Calculated properties

[a mean-field microkinetic model on r2SCAN+rVV10//rev-vdW-DF2 (worse than guessing on published processes)] thermal ALD of Ir on Ir(111) from Ir(CH2CHCH2)(CO)3, then CH3CH2I, then H2, doses: 10 Pa for 2 s then 100 Pa for 10 s then 100 Pa for 10 s, with 5 s purges (remark: this model missed its lab check; the model has no sink for the precursor's carbon, so any that stays limits growth; self-limited growth): net per-cycle Ir growth at 100 °C = 0.75 atoms/nm²